When ZrGeTe (P4/nmm) is calculated with MACE-MPA-0 (machine-learned potential) (remark: doubtful: it relaxed to a cell whose proportions differ from the given one's by over 8%), the lowest q = 0 optical phonon frequency ν_opt (minus sign if imaginary) is 87.59 cm⁻¹.
We ran MACE-MPA-0 (machine-learned potential) on Ag9InSnBi (Amm2) and found that its lowest q = 0 optical phonon frequency ν_opt (minus sign if imaginary) is 33.47 cm⁻¹.
When gamma-GaSe (R3m) (+2.4% biaxial strain in the (0001) plane) is calculated with rev-vdW-DF2, the lowest q = 0 optical phonon frequency ν_opt (minus sign if imaginary) is 58.25 cm⁻¹.
We ran PET-OMat-S (machine-learned potential) on VMo3N4 (P-3m1) and found that its lowest q = 0 optical phonon frequency ν_opt (minus sign if imaginary) is 125.7 cm⁻¹.
We ran r2SCAN on HgTe (P3221) (at 0.5 GPa) and found that its lowest q = 0 optical phonon frequency ν_opt (minus sign if imaginary) is 20.71 cm⁻¹.
We ran WC on rutile GeO2 (P42/mnm) (-0.8% uniaxial strain along [100]) and found that its lowest q = 0 optical phonon frequency ν_opt (minus sign if imaginary) is 107.5 cm⁻¹.
In the lab, PbFCl (P4/nmm) at ambient pressure shows a refractive index of 2.15 (single crystal, at 420 nm). We ran PBEsol on matlockite PbFCl (at 2 GPa) and found that its lowest q = 0 optical phonon frequency ν_opt (minus sign if imaginary) is 51.59 cm⁻¹, its mean high-frequency relative permittivity is 4.892, its long-wavelength index of refraction (isotropic average) is 2.212 and its optical birefringence (extraordinary minus ordinary) is -0.135.
We ran GFN1-xTB (tight binding) on wurtzite indium mononitride (P63mc) (-1.5% uniaxial strain along [0001]) and found that its lowest q = 0 optical phonon frequency ν_opt (minus sign if imaginary) is 66.81 cm⁻¹.
We ran MACE-MPA-0 (machine-learned potential) on Cd5Zn5S2Te8 (Cm) and found that its lowest q = 0 optical phonon frequency ν_opt (minus sign if imaginary) is 22.63 cm⁻¹.
We ran PBE+D3(BJ) on PtSeTe (P3m1) (at 1.5 GPa) and found that its lowest q = 0 optical phonon frequency ν_opt (minus sign if imaginary) is 125.3 cm⁻¹.
When SnSi2Ge3 (Imm2) (-2.4% biaxial strain in the (001) plane) is calculated with PBE, the lowest q = 0 optical phonon frequency ν_opt (minus sign if imaginary) is 59.96 cm⁻¹.
We ran PET-OMat-S (machine-learned potential) on a sheet of TiSnSe4 (-0.75% biaxial strain in its plane) and found that its lowest q = 0 optical phonon frequency ν_opt (minus sign if imaginary) is -86.49 cm⁻¹.
When CuAu-ordered GaP0.5As0.5 (-3% biaxial strain in the (001) plane) is calculated with PBE+SOC, the lowest q = 0 optical phonon frequency ν_opt (minus sign if imaginary) is 78.87 cm⁻¹.
When ordered Ge0.25Si0.75O2 (Cmmm) (-1.5% biaxial strain in the (010) plane) is calculated with PBE, the lowest q = 0 optical phonon frequency ν_opt (minus sign if imaginary) is 190.7 cm⁻¹.
When ordered In0.75Ga0.25S (I-42m) is calculated with PBEsol, the lowest q = 0 optical phonon frequency ν_opt (minus sign if imaginary) is -47.58 cm⁻¹.
We ran PET-OMat-S (machine-learned potential) on CuMnSb (F-43m) (remark: not the ground state) and found that its lowest q = 0 optical phonon frequency ν_opt (minus sign if imaginary) is 132.7 cm⁻¹.